Crystal	System	Theory	Remark	Common logarithm of the reaction frequency per free site in s⁻¹ at 25 °C, gas supplied at 1 Torr	Common logarithm of the reaction frequency per free site in s⁻¹ at 250 °C, gas supplied at 1 Torr	Common logarithm of the reaction frequency per free site in s⁻¹ at 600 °C, gas supplied at 1 Torr
Si(100)-(2×1), with one H on each dimer atom	etch step (*Si)2(*SiH)SiH + H2O(g) → (*Si)2(*SiH)Si(OH) + H2(g) (H2O replacing H), 1.18 nm² cell	transition-state theory on RPBE//r2SCAN+rVV10	r2SCAN+rVV10 missed its lab check on barriers	-25.0	-13.1	-6.6